We ran a mean-field microkinetic model on RPBE//rev-vdW-DF2 (worse than guessing on published processes) on two-step (AB) thermal ALD of Ir on single-crystal Ir(211), A = Ir(CH₂CHCH₂)(CO)₃, B = H₂ (doses: 10 Pa for 2 s then 100 Pa for 10 s, with 5 s purges) (remark: this model missed its lab check; every site acts as a step edge in the model; the precursor already loosens a ligand as it lands; the model has no sink for the precursor's carbon, so any that stays limits growth; the window has gaps; near this end, growth that counts as self-limited may still rise with the dose) and found that its lowest temperature of the ALD window (scanned from 50 to 400 °C) is 100 °C. When thermal ALD of Ru on Ru(10-15) from Ru(Me-amd)2(CO)2, then N2H4 (doses: 10 Pa for 2 s then 100 Pa for 10 s, with 5 s purges, Me-amd: N,N'-dimethylacetamidinate) is calculated with a mean-field microkinetic model on RPBE//rev-vdW-DF2 (worse than guessing on published processes) (remark: this model missed its lab check; every site acts as a step edge in the model; the precursor already loosens a ligand as it lands; the model has no sink for the precursor's carbon, so any that stays limits growth; near this end, growth that counts as self-limited may still rise with the dose), the lowest temperature of the ALD window (scanned from 50 to 400 °C) is 250 °C.